DFT (r2SCAN) run on Gd2MgO4 (space group Fd-3m) finished: magnetic moment per atom = 0.00 Bohr magnetons per atom